Calculated properties

| Formula | Space group | Functional | Remark | Result |
|---|---|---|---|---|
| ZrSnSeS2 | Pnma | r²SCAN+rVV10 | - | volumetric mass density 4.72 g/cm^3; energy relative to the most stable decomposition products 10 meV per atom; atomisation energy per atom 4.90 eV per atom |
| ThZr2 | P6/mmm | DFT-r2SCAN | - | magnetic moment per atom 0.00 μB/atom |
| NiZn2O4 | P4122 | r²SCAN+U | - | formation enthalpy -1.31 eV per atom |
| Bi3NiY2LaSrS | R3m | r²SCAN+rVV10 | - | atomic volume 28.6 Å3/atom |
| Mo2O3 | R-3c | r²SCAN+U | - | G 59 GPa; elastic modulus (E) 161 GPa |
| AlPt4Fe3 | P4/mmm | DFT-r2SCAN | - | formation enthalpy -0.52 eV per atom |
| Mg2Bi2Ca5TeI6(11-20) slab | P3m1 | DFT-r2SCAN | - | surface energy per unit area 0.38 J/m2 |
| KCuThS3 | Cmcm | DFT-r2SCAN | - | volumetric mass density 4.75 g/cm^3; energy relative to the most stable decomposition products -28 meV per atom; atomisation energy per atom 4.95 eV per atom |
| Sn2Au2Ba | P4/nmm | DFT-r2SCAN | - | magnetic moment per atom 0.00 μB/atom |
| CaYGaSe4 | Pnma | r²SCAN+rVV10 | - | atomic volume 28.0 Å3/atom |
| Bi3SbSe6 | P21/m | r²SCAN+rVV10 | - | magnetic moment per atom 0.00 μB/atom |
| BeGeN2 | Pna21 | DFT-r2SCAN | - | magnetic moment per atom 0.00 μB/atom |
| GaAu2Sc | Amm2 | DFT-r2SCAN | - | calculated band gap 0.00 eV |
| Pt4U3 | R-3 | DFT-r2SCAN | - | maximum atomic magnetic moment μ_max 2.22 Bohr magnetons; magnetic polarization J 0.61 T; magnitude of the spin polarisation P at the Fermi energy 48 %; E(lowest non-FM order) − E(FM) 12 meV per magnetic atom |
| MoTaTe2S2(0001) slab | P-3m1 | optB86b-vdW | - | surface energy per unit area 0.20 J/m2 |
| Ho14Si4As13 | P-3m1 | DFT-r2SCAN | 4f moments left out | magnetic moment per atom 0.00 μB/atom |